Simulation summary

- ilmenite-type CuVO3 (R-3, No. 148): HSE06, without spin-orbit coupling theoretical band gap in the photodiode 1.43 eV